Calculated properties

At the r²SCAN with spin–orbit coupling level, La₃Ni₂B₂N₃ [I4/mmm, No. 139] (r2SCAN structure) shows a ρ₀λ product along a (constant mean free path approximation) of 11.5 ×10⁻¹⁶ Ω m², a ρ₀λ product along c (constant mean free path approximation) of 37.1 ×10⁻¹⁶ Ω m² and a constant-mean-free-path ρλ (harmonic mean over the three principal axes) of 14.9 ×10⁻¹⁶ Ω m². At the hybrid DFT (HSE06) level, ScOs2 [P63/mmc] (r2SCAN structure) shows a ρ₀λ product along a (constant mean free path approximation) of 19.5 ×10⁻¹⁶ Ω m², a ρ₀λ product along c (constant mean free path approximation) of 6.43 ×10⁻¹⁶ Ω m² and a constant-mean-free-path ρλ (harmonic mean over the three principal axes) of 11.6 ×10⁻¹⁶ Ω m².